Calculated properties

scandium silicide (ScSi₂) in C2/m, no. 12 | HSE06 | density of states within about 0.2 eV of the Fermi level 0.305 states/eV per atom
AsSb in P2₁/m, no. 11 | PBEsol+D3(BJ) | density of states within about 0.2 eV of the Fermi level 0.199 states/eV per atom | mean Fermi velocity 6.065 10⁵ m/s
Fe₃Co₃Pt₂ intermetallic in Pmm2, no. 25 | WC | density of states within about 0.2 eV of the Fermi level 0.942 states/eV per atom | spin polarisation near the Fermi level -54.08 % | largest spin moment on one atom 2.657 μB
TiB in Pnma | r2SCAN+rVV10 | density of states within about 0.2 eV of the Fermi level 0.453 states/eV per atom